DFT results

1. CuAg2Co (#25), +1.5% (001) biaxial strain: GGA-PBEsol V/N 14 Å^3/atom